1. Ti4CuAg11 (Pm-3m): EAM (force field) (remark: doubtful: the cell and its end members may not have kept one structure) ΔE_mix vs. Fm-3m TiCu3 and Fm-3m TiAg3 12.64 meV atom⁻¹